Calculated properties

Calculations on Bi₂O₆S (C2/c) with Boltzmann equation in the hybrid HSE06 yield a mean phonon Γ/ω (HSE06, 300 K) of 10.6 %. With HSE06+D3, we obtain for SbSiSe (Pnna) a calculated direct band gap of 2.16 eV, a volumetric mass density of 4.76 g cm⁻³ and an energy above the convex hull of competing phases of 65 meV/atom.